Within PET-OMat-S (machine-learned potential), MgIn2S2Te2 (space group No. 5) is found to have a Debye temperature from elastic constants of 190.2 K.
Within PBEsol, Mo3GeSi5 (space group No. 44) is found to have a Debye temperature from elastic constants of 710.9 K.